Simulation summary

Pd$_2$ScZn$_2$ (No. 12) was studied in PET-MAD-S 1.6 (machine-learned potential) (remark: doubtful: the cell is unstable against strain in DFT), where its G$_{Hill}$ equals 23.60 GPa, its Young's modulus E in the Hill approximation equals 64.87 GPa, its Hill-averaged Poisson ratio equals 0.375, its speed of sound (longitudinal, polycrystalline) equals 3.799 km s⁻¹, its polycrystalline transverse sound velocity equals 1.701 km s⁻¹ and its Debye temperature Θ$_D$ from the average sound velocity equals 227.6 K.
CsO$_2$Tl (No. 166) ((0001) biaxial strain, ε = -1.5%) was studied in r²SCAN, where its strain perpendicular to the (0001) plane equals 0.918 %.
ordered Sn$_{0.2}$Ge$_{0.1}$Si$_{0.7}$ (No. 160) was studied in GFN1-xTB (tight binding), where its volume per atom equals 24.0 A^3/atom.
ordered Mg$_{0.6}$Cd$_{0.2}$Hg$_{0.2}$Se$_{0.2}$Te$_{0.8}$ (No. 8) was studied in GGA-PBEsol, where its hole conductivity effective mass (directional harmonic mean) equals 0.275 mₑ, its highest Γ-point phonon frequency of the simulation cell equals 278.8 cm^-1 and its mixing energy relative to Cd$_4$HgSeTe$_4$ and Mg$_4$HgSeTe$_4$ in the Imm2 structure equals -2.884 meV per atom.
BePbSb$_4$SnZn (No. 82) was studied in r²SCAN, where its calculated VBM–CBM gap equals 0.00 eV.
Within PET-OMat-S (machine-learned potential), HfIrMoZr (No. 216) (remark: without LO-TO splitting) is found to have a highest phonon wavenumber at q = 0 (without LO–TO splitting) of 193 cm^-1.
CsLiSO4 (F-43m) was studied in r²SCAN, where its heat of formation equals -2.06 eV atom⁻¹.
Within HSE, ordered Mg$_{0.2}$Zn$_{0.8}$Se$_{0.4}$Te$_{0.6}$ (No. 160) is found to have a calculated VBM–CBM gap of 1.64 eV.